r²SCAN run on Y₃Ni₄Zn₂ (C2/m) finished: average first-shell bond length around the Y site = 2.996 Å
r²SCAN run on Sr₂Y₂CuAgO₈ (Amm2) (remark: doubtful: the result may have an error that comes from the set-up or the analysis) finished: average first-shell bond length around the Y site = 2.515 Å